First-principles data

Crystal & Case & Method & Remark & ΔΔE_ads vs. clean surface (positive = weaker binding) [eV] \\
\hline
NH$_3$ on acac-precovered Mo(110) (2.3 acac/nm²) & 1.75 nm² cell, acac: acetylacetonate & r²SCAN+rVV10//rev-vdW-DF2 & the same calculation in rev-vdW-DF2 missed its lab check on clean surfaces; the layer has a lower arrangement that the search missed; the clean surface's cell may differ in width & 0.16 \\